PtIrW2 [Pmm2]
functional: PET-MAD-S 1.6 (machine-learned potential)
G_VRH: 146.9 GPa
aggregate Young's modulus Y (VRH): 374.0 GPa
Voigt-Reuss-Hill Poisson ratio ν_VRH: 0.273
polycrystalline longitudinal sound velocity: 4.759 km/s
transverse elastic wave velocity in the polycrystal: 2.659 km/s
Debye characteristic temperature from elastic data: 356.7 K

K2ClF [P4/mmm]
functional: DFT-PBE
G_VRH: 11.43 GPa
aggregate Young's modulus Y (VRH): 28.80 GPa
stiffness matrix element C11: 34.61 GPa
stiffness matrix element C12: 17.08 GPa
stiffness matrix element C13: 8.13 GPa

CoPtCu2 [P2/m]
functional: EAM (force field)
G_VRH: 54.23 GPa
aggregate Young's modulus Y (VRH): 147.2 GPa
Voigt-Reuss-Hill Poisson ratio ν_VRH: 0.357
polycrystalline longitudinal sound velocity: 4.276 km/s
transverse elastic wave velocity in the polycrystal: 2.016 km/s
Debye characteristic temperature from elastic data: 296.2 K

Sc2GaN3 [P-3m1]
functional: PET-OMat-S (machine-learned potential)
G_VRH: 89.75 GPa
aggregate Young's modulus Y (VRH): 233.8 GPa
stiffness matrix element C11: 380.1 GPa
stiffness matrix element C12: 128.6 GPa
stiffness matrix element C13: 93.46 GPa
stiffness matrix element C33: 384.5 GPa

Pd3In5Al [P3m1]
functional: MACE-MPA-0 (machine-learned potential)
G_VRH: 21.19 GPa
aggregate Young's modulus Y (VRH): 57.88 GPa
stiffness matrix element C11: 104.2 GPa
stiffness matrix element C12: 58.44 GPa
stiffness matrix element C13: 54.06 GPa
stiffness matrix element C33: 104.6 GPa

MoSSe [P-3m1]
functional: rev-vdW-DF2
G_VRH: 35.19 GPa
aggregate Young's modulus Y (VRH): 86.43 GPa
stiffness matrix element C11: 193.8 GPa
stiffness matrix element C12: 48.02 GPa
stiffness matrix element C13: 11.86 GPa

Sc2YN3 [I4/mmm]
functional: DFT-r2SCAN
G_VRH: 146.3 GPa
aggregate Young's modulus Y (VRH): 349.1 GPa
stiffness matrix element C11: 387.5 GPa
stiffness matrix element C12: 82.35 GPa
stiffness matrix element C13: 97.79 GPa

YAlO3 [R-3]
functional: SevenNet-0 (machine-learned potential)
G_VRH: 65.88 GPa
aggregate Young's modulus Y (VRH): 174.4 GPa
stiffness matrix element C11: 276.2 GPa
stiffness matrix element C12: 139.8 GPa
stiffness matrix element C13: 97.28 GPa
stiffness matrix element C33: 268.1 GPa

Ge [Ia-3]
functional: Tersoff (force field)
G_VRH: 37.67 GPa
aggregate Young's modulus Y (VRH): 96.28 GPa
total energy per atom referenced to the hexagonal diamond (lonsdaleite) phase: 262.9 meV atom⁻¹
Voigt-Reuss-Hill Poisson ratio ν_VRH: 0.278
empirically estimated Vickers hardness: 5.689 GPa
polycrystalline longitudinal sound velocity: 4.615 km/s
lab value: Ge (Fd-3m): shear modulus = 54.5 GPa (isotropic aggregate from single-crystal elastic data), Young's modulus = 131.1 GPa (298 K), Poisson's ratio = 0.28, Vickers hardness = 8 GPa, longitudinal speed of sound = 5.41 km/s

Ba2AlNbO6 [P4/mmm]
functional: DFT-PBE
G_VRH: 100.1 GPa
aggregate Young's modulus Y (VRH): 246.0 GPa
stiffness matrix element C11: 286.8 GPa
stiffness matrix element C12: 100.2 GPa
stiffness matrix element C13: 99.57 GPa

Nb2N3 [P-3m1]
functional: PET-OMat-S (machine-learned potential)
G_VRH: 166.8 GPa
aggregate Young's modulus Y (VRH): 421.3 GPa
stiffness matrix element C11: 505.3 GPa
stiffness matrix element C12: 192.4 GPa
stiffness matrix element C13: 150.1 GPa
stiffness matrix element C33: 681.9 GPa

HfSe2 [P63/mmc]
functional: PBE+D3(BJ)
G_VRH: 18.74 GPa
aggregate Young's modulus Y (VRH): 48.64 GPa
total energy relative to the octahedrally coordinated 1T polytype: 176.9 meV atom⁻¹
Voigt-Reuss-Hill Poisson ratio ν_VRH: 0.298

Pb2NCl [R-3m]
functional: PET-OMAD-S (machine-learned potential)
G_VRH: 22.52 GPa
aggregate Young's modulus Y (VRH): 59.78 GPa
stiffness matrix element C11: 80.77 GPa
stiffness matrix element C12: 36.45 GPa
stiffness matrix element C13: 46.42 GPa
stiffness matrix element C33: 109.6 GPa

Fe2N3 [P-3m1]
functional: PET-OMat-S (machine-learned potential)
G_VRH: 100.9 GPa
aggregate Young's modulus Y (VRH): 271.5 GPa
stiffness matrix element C11: 391.7 GPa
stiffness matrix element C12: 223.2 GPa
stiffness matrix element C13: 203.2 GPa
stiffness matrix element C33: 633.6 GPa

TaBi2SbO8 [Cm]
functional: SevenNet-0 (machine-learned potential)
G_VRH: 47.97 GPa
aggregate Young's modulus Y (VRH): 120.0 GPa
Voigt-Reuss-Hill Poisson ratio ν_VRH: 0.251
polycrystalline longitudinal sound velocity: 4.172 km/s
transverse elastic wave velocity in the polycrystal: 2.405 km/s
Debye characteristic temperature from elastic data: 328.6 K

GaIn2PAs2 [P3m1]
functional: PET-OMat-S (machine-learned potential)
G_VRH: 29.86 GPa
aggregate Young's modulus Y (VRH): 75.65 GPa
stiffness matrix element C11: 97.36 GPa
stiffness matrix element C12: 33.48 GPa
stiffness matrix element C13: 28.29 GPa
stiffness matrix element C33: 112.2 GPa